Calculated properties

r2SCAN+rVV10 predicts that the reaction [C4H9S]* + TaCl5 → Cl* + [C4H9S]TaCl4 at a full inhibitor layer of butanethiol (bound by BuSH → C4H9S* + ½ H2; 5.9 per nm²) on clean (110) facet of Mo (slab cell with a surface area of 1.54 nm²) (remark: an inhibitor lifts off the surface, over an unknown barrier; includes a rearrangement of the surface) has a Bader charge of the reacting Mo atom at the transition state of 0.04 e, a Bader charge of the reacting S atom at the transition state of -0.49 e, a Bader charge of the reacting Ta atom at the transition state of 1.84 e and a Bader charge of the reacting Cl atom at the transition state of -0.65 e.